First-principles data

Crystal; Case; Functional; Remark; Mixing enthalpy ΔH_mix with respect to Bi2Te2Se and Bi2S2Se in the same 2D structure [meV/atom]
Bi6Te5SSe3; 2D sheet; HSE; doubtful: it includes the strain energy of another functional's geometry; 11.99